Simulation summary

SrNi2In2, (001) film, about 10 Å thick (on the ordered crystal's own axes); BLYP; WF: 3.73 eV
BaAl2S4(100) slab [P4/nbm, #125], 7.7 Å slab; DFT (PBEsol); surface energy per unit area: 0.26 J/m^2
Ba2Zn4In3Sn [C222, #21], Zn-site Co (CoZn) (site 2 of 3), 1 out of 12; DFT (r2SCAN) (remark: doubtful); substitution energy: 1.06 eV
Mg2Rh6C [Fm-3m, #225], C-site P (PC), 1 out of 4; hybrid DFT (HSE06); electronic DOS in a window of about ±0.4 eV centered on the Fermi energy: 0.555 states/eV per atom
Ti4Au4AlIn3 [Imm2, #44]; DFT (r2SCAN); mean nearest-neighbour (NN) distance of indium for a coordination number of 11: 2.935 Å
RbTi5Se8 [C2/m, #12]; rev-vdW-DF2; electronic DOS in a window of about ±0.4 eV centered on the Fermi energy: 0.710 states/eV per atom
SrAg2Zn [R3m, #160], neutral Zn vacancy (VZn), 32-atom supercell, referenced to the pure elements; PET-OMAD-S (machine-learned potential); E_f: 0.70 eV
AgC2N2H4S [P-1, #2], neutral H vacancy (VH) (site 1 of 4), calculated in a cell of 60 atoms; hybrid DFT (HSE06); theoretical largest eigenvalue gap in the neighborhood of the Fermi level: 2.624 eV; theoretical ε(lowest unoccupied) − ε(highest occupied): 1.667 eV; net magnetic moment of the simulation cell (spin only): 1 Bohr magnetons; maximum local spin moment: 0.267 Bohr magnetons
ZrRhCuSi2 [I-4m2, #119], Cu-site Au (AuCu), 1 out of 5; DFT (PBEsol); electronic DOS in a window of about ±0.4 eV centered on the Fermi energy: 0.470 states/eV per atom
NiCu5(100) slab [C2/m, #12], 3.8 Å slab; DFT (PBEsol); WF: 4.61 eV
ScGa2N3 [Cmc21, #36], Ga-site Cd (CdGa) (site 2 of 2), 1 out of 8; DFT (r2SCAN); unit-cell parameter a: 3.314 Å; cell length b: 17.48 Å; lattice parameter c: 5.244 Å; doped-site bond distance d_avg, averaged over the 4 nearest neighbours: 2.182 Å; relative change in volume per atom: 3.140 %
MnFeAl2, (110)-cut slab, with a thickness of about 8 Å; BEEF-vdW; electronic DOS in a window of about ±0.2 eV centered on the Fermi energy: 0.713 states/eV per atom; spin polarization near EF: -41.77 %; maximum local spin moment: 2.899 Bohr magnetons